Calculated properties

With r2SCAN+rVV10, we obtain for SiMe3(NEt2) adsorbed on amorphous SiO2 with 2.1 OSiMe3 and 2.1 OH per nm² (coverage 0.69 per nm², intact) (remark: one small patch, and a learned potential made the glass; the surface is metastable, as it has a lower form) a shortest nonbonded distance from adsorbate H to surface O of 2.58 Å.